formula & symmetry & method & volume [Å³ per atom] \\
\hline
Ag$_{2}$BiLaO$_{2}$S$_{2}$ & #99 & r2SCAN & 18.4 \\
V3PdC & C2/m & r2SCAN & 12.3 \\
C19H17ClO2 & P-1 & r2SCAN+rVV10 & 9.3 \\
Au$_{4}$Ba$_{7}$Rh & #8 & r2SCAN & 39.0 \\